When monoclinic Hf$_{3}$Zr$_{2}$Ni$_{2}$ (C2/m) is calculated with r²SCAN, the shear modulus μ is 45 GPa and the Young modulus is 121 GPa.
We ran r2SCAN+rVV10 on tetragonal ScZr$_{2}$Sb (I$\bar{4}$) and found that its shear modulus μ is 48 GPa and its Young modulus is 124 GPa.
We ran r2SCAN+rVV10 on monoclinic ordered Sr$_{0.5}$Ca$_{0.5}$O$_{2}$ (C2/m) and found that its shear modulus μ is 40 GPa and its Young modulus is 103 GPa.
When monoclinic Dy$_{2}$NiIr (P2$_{1}$/m) is calculated with r²SCAN, the shear modulus μ is 35 GPa and the Young modulus is 93 GPa.
We ran r²SCAN on orthorhombic Zr$_{3}$Cu$_{4}$Ge$_{4}$ (Immm) and found that its shear modulus μ is 74 GPa and its Young modulus is 190 GPa.
When hexagonal Ti$_{5}$P$_{3}$ (P6$_{3}$/mcm) is calculated with PBEsol, the shear modulus μ is 64 GPa and the Young modulus is 170 GPa.
We ran r²SCAN on tetragonal BaPtGe$_{3}$ (I4mm) and found that its shear modulus μ is 46 GPa and its Young modulus is 116 GPa.
We ran r²SCAN on Ni5Si3 (P63/mcm) and found that its shear modulus μ is 65 GPa and its Young modulus is 175 GPa. Experiment gives Ni5Si3 (phase not stated) a Young's modulus of 176.58 GPa.